First-principles data

At the PET-OMat-S+D3(BJ) (machine-learned potential) level, BeCd₃Se₄ (beryllium cadmium selenide) in P4̄3m shows a volume per atom of 25.1 Å³ per atom.
At the r2SCAN level, Al₃NPAs in Imm2 (at p = 2.5 GPa) shows a lowest zone-center optical phonon frequency (negative if imaginary) of 109.5 1/cm, an orientation-averaged phonon thermal conductivity at room temperature of 27.79 W m-1 K-1 and an isotopically pure lattice thermal conductivity κ_pure at room temperature, averaged over x, y and z of 27.79 W m-1 K-1.
At the r2SCAN level, MoTiCN in Pmm2 shows a volume per atom of 10.2 Å³ per atom.
At the rev-vdW-DF2 level, MgYCu2Ga2 in P-3m1 (on the lattice of MgYIr2Ga2) shows a near-Fermi-level density of states (DOS, window half-width ≈ 0.2 eV) of 0.481 states/eV per atom.
According to PBEsol, Mo₆B₂Ge in P312 has a theoretical bandgap of 0.00 eV.
At the r2SCAN level, LaAg₅ intermetallic in F4̄3m shows a formation energy from the elements of -0.19 eV atom⁻¹.
At the DD-PBE0 level, BaAg2SnS2Se2 in C2 (+2% biaxial strain in the (001) plane) shows a theoretical bandgap of 1.37 eV.
At the PBEsol level, CdZn₅Se₆ (cadmium zinc selenide) in P3m1 (remark: without LO-TO splitting) shows a highest-frequency Γ mode without LO–TO splitting of 240 1/cm.
At the HSE06+D3 level, PH4Br in P4/nmm (+4.5% shear strain between [100] and [001]) shows a theoretical bandgap of 5.28 eV.
According to HSE06, Al₃B₂As₅ in Imm2 ((100) plane strained biaxially by -3%) has a largest As–ligand distance in the first coordination shell of 2.400 Å and a lattice strain perpendicular to the (100) planes of 1.715 %.
At the PBEsol level, YCu₄Zn₂ intermetallic in I4/mmm ((001) plane strained biaxially by +1.5%) shows a lowest zone-center optical phonon frequency (negative if imaginary) of 96.61 1/cm.
According to r2SCAN, Ca₂Au₃Si (calcium gold silicide) in R3̄m has a lowest zone-center optical phonon frequency (negative if imaginary) of 39.94 1/cm.
According to HSE06, Pt2CuAl in Cmmm has a volume per atom of 13.8 Å³ per atom.
At the HISS level, TaSn intermetallic in I4/mmm shows a near-Fermi-level density of states (DOS, window half-width ≈ 0.2 eV) of 0.533 states/eV per atom and an average Fermi velocity of 4.533 10⁵ m/s.
At the HSEsol level, Zr₂Ir₃Cd₂ intermetallic in R3̄m (uniaxial strain ε = +1.2% along [11̄00]) shows a theoretical bandgap of 0.00 eV.
At the HSE12s level, ScCu4Al in F-43m shows a theoretical bandgap of 0.00 eV.